β-Si$_3$N$_4$(0001) slab capped with 6.0 OH/nm² and 6.0 NH/nm², etch step (*N)Si(OH)3 + H2O(g) + H2O(g) → *NH + H2O(g) + Si(OH)4(g) (H2O breaking the last Si-N back bond, with a second H2O as the proton's relay; once the site has reacted with 2 H2O), 1.50 nm² slab model / r2SCAN+rVV10 (remark: the reference surface relaxed to a lower form; the surface is metastable, as it has a lower form) / transition-state imaginary frequency ν‡ (lower limit): 986 cm⁻¹
fluorine-terminated (0001) surface of α-quartz SiO$_2$ (9.7 F atoms per nm²), etch step (*O)SiF3 + ClF3(g) → *OClF2 + SiF4(g) (ClF3 breaking the last Si-O back bond; once the site has reacted with 1 HF), 1.44 nm² slab model / r2SCAN+rVV10 (remark: the saddle covers only a later part of the step; so low a frequency is only rough) / transition-state imaginary frequency ν‡ (lower limit): 75 cm⁻¹